Simulation summary

Sn3Hg5Se8 (R-3m)
functional: r²SCAN+rVV10
remark: doubtful: it includes the strain energy of another functional's geometry
E_form: -0.28 eV atom⁻¹

Tl2TeCl2Br4 (I4/m)
functional: revPBE0
remark: without LO-TO splitting
highest phonon wavenumber at q = 0 (without LO–TO splitting): 260 cm^-1